DFT results

According to transition-state theory on r2SCAN+rVV10 (no better than guessing on published processes), the initial uptake of (diisopropylamino)silane after the inhibitor aniline (100 Pa; a layer with a one-molecule gap in each cell wherever it stays) on bare Ru(0001) surface relative to amorphous SiO2 with 4.1 OH nm⁻² (precursor supplied at 10 Pa) (remark: this method missed its lab check on sticking probabilities; first steps on ideal surfaces, not a film's selectivity; one patch of a glass that a learned potential made; the reference surface relaxed to a lower form; the slab has a lower form; this approach missed its lab check on selectivity; uptake on Ru(0001) may be too high) has a log10 of the uptake rate ratio of Ru(0001) to SiO2 at 150 °C of 0.0, a log10 of the uptake rate ratio of Ru(0001) to SiO2 at 250 °C of 0.4 and a log10 of the uptake rate ratio of Ru(0001) to SiO2 at 350 °C of 1.2.